crystal & system & functional & remark & result \\
\hline
La,Nb co-doped antipolar orthorhombic Pbca ZrO2 with 12.5% La and 12.5% Nb on the cation sites & stress-free, one quasi-random Zr24La4Nb4O64 cell & r2SCAN+rVV10 & - & volume per cation site 34.71 Å³ \\
tetragonal (P42/nmc) ZrO2 with Si on 6.25% of the cation sites & clamped to the polar phase's (001) plane at +2% biaxial strain, in its own lowest orientation, one quasi-random Zr30Si2O64 cell & r2SCAN+rVV10 & the tetragonal cell is distorted, and is tetragonal only on average & volume per cation site 34.77 Å³; mean in-plane stress (positive if tensile) 6.4 GPa \\
polar orthorhombic (Pca21) ZrO2 with La on 3.12% of the cation sites and Ta on 3.12% of the cation sites & stress-free, one quasi-random Zr30LaTaO64 cell, uniform polarization reversal with the polar and spacer layers swapping roles & r2SCAN+rVV10 & the band's highest image may be no saddle; another path to the same state is lower & volume per cation site (at the transition state) 37.08 Å³; calculated band gap (at the transition state) 4.65 eV \\
ZrO2 in the tetragonal P42/nmc structure with Y replacing 12.5% of the cations, charge-balanced by vacancies on 3.12% of the O sites & stress-free, one quasi-random Zr28Y4O62 cell & r2SCAN+rVV10 & - & volume per cation site 33.86 Å³ \\
layered hexagonal AlN doped with 16.7 cat% Lu, held flat & clamped to the wurtzite phase's (0001) plane at +1% biaxial strain, one quasi-random Al40Lu8N48 cell & r2SCAN+rVV10 & - & volume per cation site 20.48 Å³; c/a ratio 1.391; mean in-plane stress (positive if tensile) -21.9 GPa \\
layered hexagonal (held flat) AlN with Lu on 8.33% of the cation sites & clamped to the wurtzite phase's (0001) plane at +2% biaxial strain, one quasi-random Al44Lu4N48 cell & r2SCAN+rVV10 & - & volume per cation site 19.62 Å³; c/a ratio 1.358; mean in-plane stress (positive if tensile) -18.7 GPa \\
Pca2₁ HfO2 with 3.12% Mg on cation sites, compensated by vacancies on 1.56% of O sites & (111) film at -2% biaxial strain, one quasi-random Hf31MgO63 cell, uniform polarization reversal through the tetragonal structure & r2SCAN+rVV10 & - & volume per cation site (at the transition state) 32.83 Å³; calculated band gap (at the transition state) 4.55 eV \\
(Mg, Zr)-codoped w-AlN with Mg on 16.7% and Zr on 16.7% of cation sites & stress-free, one quasi-random Al32Mg8Zr8N48 cell, uniform polarization reversal through the layered hexagonal structure & r2SCAN+rVV10 & - & volume per cation site (at the transition state) 21.90 Å³; c/a ratio (at the transition state) 1.295; calculated band gap (at the transition state) 1.25 eV \\
Zn0.67Mg0.33O in the flat-layer P6_3/mmc-type hexagonal structure (planarity imposed), cation sites 8.33% occupied by Y and 4.17% vacant for charge neutrality & stress-free, one quasi-random Zn26Mg16Y4O48 cell & r2SCAN+rVV10 & - & volume per cation site 22.83 Å³; c/a ratio 1.245 \\
polar orthorhombic HfO2 (space group Pca2₁) & (111) film at +2% biaxial strain, lowest unconstrained path found for polarization reversal in 32 formula units & r2SCAN+rVV10 & the saddle is unconfirmed & volume per cation site (at the transition state) 33.53 Å³; calculated band gap (at the transition state) 4.95 eV \\
co-substituted antipolar Pbca-Hf0.5Zr0.5O2 with V at a cation fraction of 6.25% and N at an anion fraction of 3.12% & stress-free, one quasi-random Hf15Zr15V2O62N2 cell & r2SCAN+rVV10 & - & volume per cation site 32.95 Å³ \\
wurtzite AlN with Sc on 16.7% of the cation sites & (0001) film at +3% biaxial strain, one quasi-random Al40Sc8N48 cell & r2SCAN+rVV10 & - & volume per cation site 22.53 Å³; c/a ratio 1.481; mean internal parameter u 0.4007; mean in-plane stress (positive if tensile) 10.3 GPa \\
polar orthorhombic (Pca21) Hf0.5Zr0.5O2 with Sr on 9.38% of the cation sites and compensating vacancies on 4.69% of the O sites & stress-free, one quasi-random Zr15Hf14Sr3O61 cell & r2SCAN+rVV10 & - & volume per cation site 34.53 Å³; mean polar displacement of the anions from their fluorite sites 0.231 Å \\
polar orthorhombic (Pca21) ZrO2 with Ba on 3.12% of the cation sites and compensating vacancies on 1.56% of the O sites & (001) film at +1% biaxial strain, one quasi-random Zr31BaO63 cell, uniform polarization reversal with oxygen crossing the cation planes, through Pbcm & r2SCAN+rVV10 & - & volume per cation site (at the transition state) 33.80 Å³; calculated band gap (at the transition state) 3.65 eV \\
Mg-doped monoclinic Hf0.5Zr0.5O2 (P21/c) with Mg on 6.25% of cation sites and charge-compensating vacancies on 3.12% of O sites & clamped to the polar phase's (001) plane at 0% biaxial strain, in its own lowest orientation, one quasi-random Hf15Zr15Mg2O62 cell & r2SCAN+rVV10 & - & volume per cation site 34.37 Å³; mean in-plane stress (positive if tensile) -0.7 GPa \\
wurtzite Al0.67Sc0.33N containing 16.7 at.% lanthanum relative to total cations & (0001) film at +3% biaxial strain, one quasi-random Al24Sc16La8N48 cell, uniform polarization reversal through the layered hexagonal structure & r2SCAN+rVV10 & - & volume per cation site (at the transition state) 25.04 Å³; c/a ratio (at the transition state) 1.327; calculated band gap (at the transition state) 1.42 eV \\
wurtzite GaN containing 50 at.% lutetium relative to total cations & stress-free, one quasi-random Ga24Lu24N48 cell, uniform polarization reversal through the layered hexagonal structure & r2SCAN+rVV10 & - & volume per cation site (at the transition state) 26.50 Å³; c/a ratio (at the transition state) 1.299; calculated band gap (at the transition state) 1.44 eV \\
tetragonal (P42/nmc) HfO2 with Sc on 6.25% of the cation sites, compensating vacancies on 1.56% of the O sites and uncompensated vacancies on 1.56% of the O sites & stress-free, one quasi-random Hf30Sc2O62 cell & r2SCAN+rVV10 & the tetragonal cell is distorted, and is tetragonal only on average & volume per cation site 33.00 Å³ \\
tetragonal (P42/nmc) ZrO2 with Lu on 6.25% of the cation sites and compensating vacancies on 1.56% of the O sites & clamped to the polar phase's (111) plane at 0% biaxial strain, in its own lowest orientation, one quasi-random Zr30Lu2O63 cell & r2SCAN+rVV10 & - & volume per cation site 33.69 Å³; mean in-plane stress (positive if tensile) 0.6 GPa \\
Pca2₁ HfO2 with 9.38% Ba on cation sites, compensated by vacancies on 4.69% of O sites & stress-free, one quasi-random Hf29Ba3O61 cell, uniform polarization reversal through the tetragonal structure & r2SCAN+rVV10 & a more distorted form of the stress-free polar phase is lower; the tetragonal structure is no minimum here, so the path may pass by others & volume per cation site (at the transition state) 34.52 Å³; calculated band gap (at the transition state) 3.76 eV \\
wurtzite Al0.75Sc0.25N containing 16.7 at.% gallium relative to total cations & (0001) film at -2% biaxial strain, one quasi-random Al28Sc12Ga8N48 cell, uniform polarization reversal through the layered hexagonal structure & r2SCAN+rVV10 & - & volume per cation site (at the transition state) 20.33 Å³; c/a ratio (at the transition state) 1.484; calculated band gap (at the transition state) 2.38 eV \\
rock-salt GaN co-doped with 4.17 at.% Zn and 4.17 at.% Ti (cation basis) & stress-free, one quasi-random Ga44Zn2Ti2N48 cell & r2SCAN+rVV10 & - & volume per cation site 18.76 Å³ \\
wurtzite AlN with Mg on 8.33% of the cation sites and Zr on 8.33% of the cation sites & (0001) film at -1% biaxial strain, one quasi-random Al40Mg4Zr4N48 cell & r2SCAN+rVV10 & - & volume per cation site 21.56 Å³; c/a ratio 1.604; mean internal parameter u 0.3829; mean in-plane stress (positive if tensile) -4.3 GPa \\
AlN in the flat-layer P6_3/mmc-type hexagonal structure (planarity imposed), cation sites 6.25% occupied by Ge and 2.08% vacant for charge neutrality & stress-free, one quasi-random Al44Ge3N48 cell & r2SCAN+rVV10 & - & volume per cation site 19.49 Å³; c/a ratio 1.265 \\